DFT results

| compound | space group | case | method | result |
|---|---|---|---|---|
| zirconium vanadium silicide Zr2VSi2 | P4/mbm | (1 0 0)-oriented surface | r2SCAN | surface energy γ 2.13 J/m² |
| Hg2(HF)(OH)2F2 | P2_1 | - | r²SCAN+rVV10 | compression modulus 25 GPa |
| Hf3Os2Tl intermetallic | P4/mmm | - | r2SCAN | volume per atom 19.1 Å3/atom |
| 4H-barium ruthenate | - | neutral vacancy on the O sublattice, O-rich | r2SCAN | formation enthalpy 3.29 eV |